Simulation summary

At the PBEsol level, the band of the O-H stretch of hydrogen-bonded OH bonded to Si (2 modes per cell) at the reacting site before the step Hf-O-H* + GaMe3 → Hf-O-GaMe2* + CH4 (earlier: HfCl4 binds at O-H and loses Cl as HCl, then H2O replaces the grafted group's Cl with OH, releasing HCl (three times)) on α-cristobalite SiO2(101) with 4.9 single silanols per nm² (1.6 nm² cell) (remark: not checked against measurements; rough, from few k-points) shows an infrared intensity (per cell, summed over both in-plane directions) of 3400 km/mol.

According to HISS, interstitial C near the interface of nitrided SiO2 on 4H-SiC(11-20) (0.9 Å into the 4H-SiC from interface 2, bonded to 1 C + 2 Si at charge +2, bonded to 4 Si at charge -2, Fermi level at the VBM of 4H-SiC, against graphite) (remark: one site in one model; the defect moves or rebonds away from this site; not checked against measurements) has a formation energy (charge +1) of 3.51 eV and a formation energy (charge 0) of 4.89 eV.

According to r²SCAN, a Zn atom (with a share of the trapped electrons; neighbours O at 2.00, 2.04 and 2.07 Å; nearest metal Zn at 2.82 Å; 1.68 Å from the defect) at an O vacancy (charge 0; the missing O was bonded to 4 Zn; nearest metals Zn at 1.7 Å, Zn at 1.8 Å, Zn at 1.9 Å, Zn at 2.1 Å and Zn at 3.2 Å) in a-InZnO (In:Zn = 1:5) (remark: such values missed their lab check; a learned potential made the glass; it may ionize in a larger cell; the sign means little, as η is near 1) has a quadrupole coupling C_Q of ⁶⁷Zn of 18.3 MHz and a field-gradient asymmetry η of 0.94.

At the RPBE on rescaled rev-vdW-DF2 geometries level, Nb-substituted tetragonal MoSi2(110) (one Mo site, 0.1 Å below the Mo/Si-terminated surface) (remark: the same calculation in rev-vdW-DF2 missed its lab check on pure metals) shows a substitution energy (Nb taken from solid Nb, Mo returned to solid Mo) of -0.11 eV and a segregation energy (from the like site 4.6 Å deep, negative if this site is favored) of -0.31 eV.

According to G0W0@ωB97X-D3(BJ)//ωB97X-D3(BJ), gaseous SOBr2 (name: thionyl bromide) (remark: not checked against measurements) has a binding energy of occupied level 10 (counted from the highest, with levels of like energy grouped) of 21.1 eV, a binding energy of occupied level 11 (counted from the highest, with levels of like energy grouped) of 24.9 eV, a binding energy of occupied level 12 (counted from the highest, with levels of like energy grouped) of 26.1 eV and a binding energy of occupied level 13 (counted from the highest, with levels of like energy grouped) of 33.5 eV.

At the PBEsol ΔSCF on r2SCAN+rVV10 geometries level, a Zr atom (in Cl3Zr; bonded to 3 Cl, and to N of the surface) of the adsorbed product of the step ZrCl4 → ZrCl3* + Cl* on bare TiN(100) (coverage 0.86 per nm²) (remark: its lab check passed, but had no case like this; its calibration, in a metal, may not carry over; the product may have lower forms; less sure for a transition metal in a compound) shows a core-level Zr 3d5/2 binding energy (from the Fermi level, calibrated to one measured line) of 180.18 eV.

At the transition-state theory on rev-vdW-DF2//r2SCAN+rVV10 level, the reaction H2O → OH* + H* (dissociative adsorption) on clean Cu(111) (slab model with a 0.88 nm² lateral cell) (remark: r2SCAN+rVV10 missed its lab check on barriers) shows a log10 of the rate of crossing the barrier in s⁻¹ (from the gas at 1 Torr, per free site, 100 °C) of -7.8, a log10 of the rate of crossing the barrier in s⁻¹ (from the gas at 1 Torr, per free site, 200 °C) of -5.5, a log10 of the rate of crossing the barrier in s⁻¹ (from the gas at 1 Torr, per free site, 300 °C) of -3.9, a log10 of the rate of crossing the barrier in s⁻¹ (from the gas at 1 Torr, per free site, 400 °C) of -2.8, a log10 of the rate constant of crossing the barrier in s⁻¹ (from the adsorbed state, 100 °C) of -1.5 and a log10 of the rate constant of crossing the barrier in s⁻¹ (from the adsorbed state, 200 °C) of 1.4.

At the HSE06 (relaxed in HSE06) level, H_i defect in amorphous In-Hf oxide, cation ratio In:Hf = 5:1 (16 sampled electron trap sites, EF at the CBM) (remark: a learned potential made the glass; not checked against measurements) shows a share of sites whose stable charge is +1 of 100 %.

According to r²SCAN, wurtzite-structure ZnS with 41.7% of its cation sites occupied by Ca (stress-free, Zn28Ca20S48 SQS supercell, one configuration, monodomain) (remark: not checked against measurements; uncertain, as one strain is very soft) has a piezoelectric constant d33 of 43.1 pm/V, a piezoelectric constant d31 of -18.0 pm/V and a piezoelectric constant d15 of -5.4 pm/V.

According to binary-encounter-Bethe (BEB) theory on G0W0 levels//ωB97X-D3(BJ), gaseous MoSCl3 (name: trichlorosulfidomolybdenum) (remark: not checked against measurements) has a total electron-impact ionization cross section at 70 eV of 18.7 Å², a total electron-impact ionization cross section at 100 eV of 17.8 Å², a total electron-impact ionization cross section at 200 eV of 13.8 Å², a total electron-impact ionization cross section at 500 eV of 7.89 Å² and a total electron-impact ionization cross section at 1000 eV of 4.73 Å².

According to HSE06-D3(BJ)//r2SCAN+rVV10, the reaction PH2C(CH3)3(g) → PHC(CH3)3* + H* (dissociative adsorption) at facing atoms of two dimer rows (bare Si and bare Si) on clean Si(001) 2×1 (slab model with a 2.36 nm² lateral cell) (remark: not checked against measurements; a state with two lone dangling bonds may have a lower, spin-polarized form) has a reaction energy (from the separated reactants to the product) of -2.31 eV.

At the r²SCAN level, ferroelectric Pca21-phase Hf0.5Zr0.5O2 with uncompensated V_O (1.56% of O sites) ((001) thin film, in-plane biaxial strain 0%, one Hf16Zr16O63 quasirandom supercell, homogeneous ferroelectric switching with the path passing through the tetragonal polymorph) (remark: not checked against measurements) shows an energy of the reversed state relative to the start, with the dopants left in place of -0.3 meV per formula unit and a spontaneous polarization (half the charge switched along c) of 52.7 μC/cm².

At the HSE06 + one-dimensional multiphonon theory level, vanadium (V, which isn't a vacancy) on Mg's site in MgO (Fm-3m) (net spin 2 μB at charge +1 and 3 μB at charge 0) (remark: other routes probably dominate; such values missed their lab check badly, and real capture can be far faster) shows a direct multiphonon capture cross-section at 300 K (electron capture at charge +1) of 1.8e-20 cm², a direct multiphonon capture cross-section at 150 K (electron capture at charge +1) of 2.4e-20 cm², a direct multiphonon capture cross-section at 450 K (electron capture at charge +1) of 2.6e-20 cm², a direct multiphonon capture coefficient at 300 K (electron capture at charge +1) of 3.5e-13 cm³/s and an activation energy of the capture cross-section near 300 K (electron capture at charge +1) of 0.01 eV.

According to r²SCAN, an O atom (bonded to 2 In and 1 Ga; 2.91 Å from the defect) at an O vacancy with one H 2.2 Å away (charge -1; as H on metal; the missing O was bonded to 2 In and 2 Ga; the metals nearest to the vacant site are In at 1.5 Å, Zn at 1.7 Å, In at 2.3 Å, Ga at 2.8 Å and Ga at 3.7 Å) in amorphous In-Ga-Zn-O (In:Ga:Zn = 4:2:3) (remark: not checked against measurements; a learned potential made the glass; metals trap two of the electrons, and in HSE06 such forms are almost never as stable as charge +1; without the cell's charged background, about 0.2 eV higher per unit of positive charge; with the core hole its sign may differ) has an initial-state O 1s binding-energy shift (relative to its element's mean in the defect-free film) of -0.29 eV and an initial-state O 1s binding-energy shift (relative to the same atom without the defect) of 0.15 eV.

At the HSE06 on r2SCAN geometries level, an In atom (neighbours O at 2.04, 2.05, 2.08 and 2.13 Å; nearest metal Ga at 3.12 Å; 5.6 Å from the defect) at an O vacancy (charge +1; the missing O was bonded to 1 In and 2 Ga; nearest metals Ga at 2.0 Å, In at 2.0 Å, Ga at 2.5 Å, Ga at 3.0 Å and Ga at 3.4 Å) in a-InGaO (In:Ga = 1:2) (remark: not checked against measurements; a learned potential made the glass; this method's Ga and In couplings were 30 to 70% too small in two measured radicals; the isotropic part lacks core polarization; this form is never the stable one in HSE06) shows an isotropic ¹¹⁵In hyperfine coupling of 74.8 MHz, a principal ¹¹⁵In hyperfine value (smallest in size) of 73.1 MHz, a principal ¹¹⁵In hyperfine value (middle in size) of 73.4 MHz and a principal ¹¹⁵In hyperfine value (largest in size) of 78.0 MHz.

At the HSE06 level, Ge on Zr's site next to Si on Zr's site in monoclinic ZrO2 (P21/c) (charge -1, spin 1/2, about C1 symmetry, nucleus: O with 3 Zr at 2.15 to 2.29 Å and 1 Ge at 2.36 Å, 2.36 Å from the atom with the most spin) (remark: this charge is never the stable one) shows a principal ¹⁷O hyperfine value (smallest in size) of -42.9 MHz, a principal ¹⁷O hyperfine value (middle in size) of -43.0 MHz, a principal ¹⁷O hyperfine value (largest in size) of -85.4 MHz and a core-polarization part of the isotropic ¹⁷O hyperfine coupling of 11.3 MHz.